formula  method  minimum adsorbate–surface Al–Zr distance [angstrom]  shortest bond from adsorbate Al to surface Al [angstrom]  minimum adsorbate–surface Cl–Al distance [angstrom]  length of the longest Al-Cl bond within the adsorbed species [angstrom]
AlCl3 adsorbed on Al-terminated D023-ZrAl3(110)  rev-vdW-DF2  2.85  2.92  2.36  2.38